Simulation summary

Crystal & Space group & Case & Method & Electron affinity [eV] \\
\hline
(11-20) SnPbSTe surface & #160 & film 8.8 angstroms in thickness & HSEsol & 3.57 \\